Simulation summary

r2SCAN run on rhombohedral SrHgO₂ (space group R-3m) finished: fixed-lattice temperature coefficient of the bandgap dE_g/dT around 300 K using r2SCAN phonons = -0.923 meV/K
r2SCAN run on trigonal K₂LiCoH₆ (space group P-3m1) finished: fixed-lattice temperature coefficient of the bandgap dE_g/dT around 300 K using r2SCAN phonons = -0.916 meV/K